Computed values

* WSeS [Cm], -1% biaxial strain in the (001) plane: PBE+D3(BJ) E(ε) − E(0) 3.229 meV per atom, mean in-plane stress (negative in compression) -2.712 GPa
* tetragonal GePt2SiTi2 [P-4m2, #115], uniaxially strained by -3.6% along [100]: PET-OMAD-S (machine-learned potential) E(ε) − E(0) 12.26 meV per atom, uniaxial stress (tension positive) -6.317 GPa
* tetragonal Ba4BiSb [I4mm, #107], (001)-plane biaxial strain: -1%: AM05 E(ε) − E(0) 1.395 meV per atom, mean in-plane stress (negative in compression) -0.493 GPa
* wurtzite aluminium antimonide, uniaxially strained by -2.25% along [0001]: revPBE+D3(BJ) E(ε) − E(0) 5.078 meV per atom, uniaxial stress (tension positive) -2.555 GPa